Computed values

| compound | case | method | remark | quadrupole coupling eQVzz/h of ⁶⁹Ga [MHz] | field-gradient asymmetry η | net spin on the atom (in its Voronoi cell) [electrons] | net s spin on the atom (in its PAW sphere) [electrons] | net p spin on the atom (in its PAW sphere) [electrons] |
|---|---|---|---|---|---|---|---|---|
| wurtzite GaN | vacancy on the N sublattice next to a substitutional Be impurity at the Ga site (V_{N}–Be_{Ga}), charge +1, spin 1/2, about C3v symmetry, nucleus: Ga with 4 N at 1.94 to 1.97 Å, 5.26 Å from the atom with the most spin, mean of 3 alike | HSE | this charge is never the stable one | 4.78 | 0.28 | 0.002 | 0.001 | 0.001 |